First-principles data

BaSrZnAg in F-43m, cubic
functional: DFT (PBEsol)
calculated electronic band gap: 0.00 eV

theta-Al2Cu in I4/mcm
functional: hybrid DFT (HSE06)
calculated electronic band gap: 0.00 eV
experimental value: band gap 0 eV (Al2Cu type, a metal, no gap)

SrHfO3 in Imma, on the lattice of SrPtO3
functional: DFT (r2SCAN)
calculated electronic band gap: 4.58 eV
experimental value: unstrained SrHfO3 (cubic perovskite, Pm-3m): band gap 6.1 eV

IrSnTe in P2_1/c, monoclinic, ε_biax = -1.5% in the (001) plane
functional: hybrid DFT (HSE06)
calculated electronic band gap: 0.43 eV

Cs5H4F in C2/m, monoclinic
functional: HISS
calculated electronic band gap: 3.99 eV

Ti2Pd2Au2InAl in P-4m2, tetragonal
functional: hybrid DFT (HSE06)
calculated electronic band gap: 0.00 eV

3R-TaS2 in R3m, -1% uniaxial strain along [0001]
functional: HSE06+D3(BJ)
calculated electronic band gap: 0.00 eV

Na3LuO3 in Pm-3m, cubic
functional: r2SCAN0
calculated electronic band gap: 4.04 eV

In2NAs in P3m1, -1.5% biaxial strain in the (10-10) plane
functional: DFT-LDA
calculated electronic band gap: 0.00 eV

La3RuZn2 in P4/mmm, tetragonal
functional: TPSS
calculated electronic band gap: 0.00 eV

GeSi3 in P2/m, monoclinic
functional: hybrid DFT (HSE06)
calculated electronic band gap: 1.03 eV

ZrVW2 in P4/mmm, tetragonal
functional: DFT (r2SCAN)
calculated electronic band gap: 0.00 eV

In3AlSb4 in Pm
functional: HISS
calculated electronic band gap: 1.16 eV

Ti4RhCu in Cmmm, orthorhombic
functional: hybrid DFT (HSE06)
calculated electronic band gap: 0.00 eV

half-Heusler ZrRhSb
functional: DD-RSH-CAM
calculated electronic band gap: 1.36 eV

SnSeTe in P63mc
functional: hybrid DFT (HSE06)
calculated electronic band gap: 0.00 eV

zirconium disulphide (ZrS2) in Pbca, orthorhombic
functional: GW (G₀W₀@r2SCAN)
calculated electronic band gap: 1.84 eV
experimental value: ZrS2 (1T, P-3m1): band gap 1.68 eV

ScGaAlN3 in P3m1, trigonal, ε_biax = +0.75% in the (0001) plane
functional: DSH
calculated electronic band gap: 2.83 eV

Ba4Ge2SeS7 in P1
functional: hybrid DFT (HSE06)
calculated electronic band gap: 3.28 eV

RbSr2Ca3 in P4/mmm, tetragonal, in the BaSr2Ca3 lattice
functional: hybrid DFT (HSE06)
calculated electronic band gap: 0.00 eV

In5P4Sb in Cm
functional: GW (G₀W₀@r2SCAN)
calculated electronic band gap: 0.77 eV

9R-zinc monosulfide
functional: DFT (r2SCAN)
calculated electronic band gap: 2.75 eV
experimental value: ZnS (sphalerite, F-43m): band gap 3.6 eV

HfPtZn2 in Fm-3m
functional: optB86b-vdW
calculated electronic band gap: 0.00 eV

RbCrS2 in R3m
functional: DFT (r2SCAN)
calculated electronic band gap: 1.81 eV

Mg6GeO8 in Fm-3m, cubic
functional: TPSS
calculated electronic band gap: 4.29 eV

Rb2InScS4 in P-3m1, trigonal
functional: DFT (r2SCAN)
calculated electronic band gap: 2.36 eV

Cs2SnP2 in Ibam, orthorhombic
functional: hybrid DFT (HSE06)
calculated electronic band gap: 2.07 eV

In7P2As3Sb2 in R3m, rhombohedral, under uniaxial strain of -2.25% in the [1-100] direction, other dimensions fixed
functional: hybrid DFT (HSE06)
calculated electronic band gap: 0.00 eV

Mg4N2BrI in R-3m, rhombohedral
functional: DFT (r2SCAN)
calculated electronic band gap: 1.14 eV

SrIrGe2 in R-3m, rhombohedral, ε_biax = +0.75% in the (0001) plane
functional: HSE12s
calculated electronic band gap: 0.00 eV

η-Hf3N2 in R-3m
functional: revTPSS
calculated electronic band gap: 0.00 eV

NaAgSeTe2 in C2/c
functional: hybrid DFT (HSE06)
calculated electronic band gap: 0.54 eV